Calculated properties

PdWSi in #8, on the lattice of WGeSi | PBEsol | density of electronic states g(E) within roughly 0.4 eV on either side of the Fermi level: 0.602 states/eV per atom
Sn3Zn3Pt10 in #38, -2.4% biaxial strain in the (100) plane | SevenNet-0 (machine-learned potential) | volume: 16 Å³ per atom
CuAu-I AlGaAs2, -1% uniaxial strain along [001] | GFN1-xTB (tight binding) (remark: without LO-TO splitting) | highest phonon wavenumber at q = 0 (without LO–TO splitting): 328 cm-1
TiMoN2 in P-3m1 | SevenNet-l3i5 (machine-learned potential) | volume: 10 Å³ per atom